Crystal; Symmetry; System; Method; Remark; Electronic dielectric constant; measured
cubic SrF2; -; -; r2SCAN+D3; -; 2.17; electronic permittivity 2.07 (fluorite, 80 K)
orthorhombic HoFeO3; -; -; revPBE+D3; -; 11.3; -
rhombohedral B4C; R-3m; -; HSEsol; -; 7.26; -
monazite SmPO4; -; -; PBE0; -; 3.16; -
brucite (Mg(OH)2); -; -; revPBE+D3; -; 2.64; electronic permittivity 2.5 (brucite, single crystal, along c, square of measured refractive index)
ErFeO3; Pnma; on the r2SCAN+D3 structure; HSE06; on the structure from r²SCAN+D3; 4.96; -
PbF2; #225; -; HSEsol; -; 3.10; electronic permittivity 2.9 (fluorite, approximate value)
Bi4Si3O12; I-43d; -; revPBE; -; 4.07; -
chrysoberyl (BeAl2O4); -; r2SCAN-D4 optimized structure; r²SCAN; -; 2.98; -
α-Cr2O3; -; r2SCAN+U relaxed structure; r2SCAN+U with independent particles and G0W0's gap; -; 5.70; electronic permittivity 6.5 (from n squared)
BiCu3O2(SeO3)2Cl francisite; -; -; revPBE+D3; -; 6.56; -
NiWO4; P2/c; -; HSEsol; -; 5.03; -
CuN3; #88; -; RPBE; -; 2.56; -
beryllonite (NaBePO4); P21/c; -; r²SCAN; -; 2.43; -
Mg4Nb2O9; P-3c1; -; BLYP; -; 3.98; -
defect stannite HgIn2Te4; -; -; HSE06+D3; -; 9.49; electronic permittivity 8.57 (defect stannite, single crystal, in the basal plane, 300 K, infrared reflectivity)
1:2 ordered perovskite Ba3MgNb2O9; -; r2SCAN-D4 optimized structure; r²SCAN; -; 4.49; -
tetragonal spinel LiZnNbO4; -; -; PBE; -; 4.52; -
rocksalt LiBr; -; -; revPBE+D3; -; 3.54; electronic permittivity 3.17
CsCl-type TlBr; #221; based on the r²SCAN-rVV10 crystal structure; r2SCAN+rVV10 with independent particles and r2SCAN+rVV10's gap; -; 6.00; electronic permittivity 5.4 (table mostly at 300 K)
scheelite-type BaWO4; I41/a; -; B3LYP; -; 3.07; -
paraelectric SbSI; Pnma; on the r2SCAN+rVV10 structure; r²SCAN; -; 9.06; SbSI (phase not stated): electronic permittivity 10 (along c, 295 K)
rocksalt CsF; #225; -; r²SCAN; -; 2.27; electronic permittivity 2.16
aragonite CaCO3; Pnma; -; PBE; -; 2.86; CaCO3 (calcite, R-3c): electronic permittivity 2.683 (in the basal plane, extrapolated from visible refractive index, refractive index dispersion)
trirutile MgTa2O6; -; -; PBE; -; 5.08; -
zincblende ZnSe; -; -; RPBE; -; 7.20; electronic permittivity 5.9 (cubic)
scheelite CaWO4; -; geometry: r2SCAN; r2SCAN with independent particles and HSE06's gap; -; 3.91; electronic permittivity 3.5 (single crystal, along c)